## F-43m phase of BAs with Si-for-B substitution at 3.12% of the B positions (doping level 1.1×10²¹ cm⁻³), neutral dopants arranged periodically, fixed undoped r2SCAN cell, without spin-orbit interaction
TASK on r²SCAN geometries results
remark: the same calculation in HSE06 missed its lab check
Fermi level above the valence band edge: 1.803 eV
optical effective mass of the electrons: 0.354 m_e
unscreened plasma energy: 2.11 eV

## Zn2SnO4 (P4122) with 6.25% of the Zn sites occupied by Al (1.5×10²¹ cm⁻³), periodic neutral impurity centers of point group 2, first coordination shell of 6 O, pristine r2SCAN lattice vectors, non-SOC calculation
LAK on r²SCAN geometries results
remark: the same calculation in HSE06 missed its lab check
Fermi level above the valence band edge: 3.606 eV
rise of the absorption edge: 1.338 eV
optical effective mass of the electrons: 0.476 m_e
unscreened plasma energy: 2.11 eV